DFT results

Within r2SCAN, Nb₄O₅ (P4₂/nmc) is found to have a largest atomic moment of 0.17 μB, a magnetisation of 0.00 T and a lead of parallel spins over the best other order of -13 meV per magnetic atom.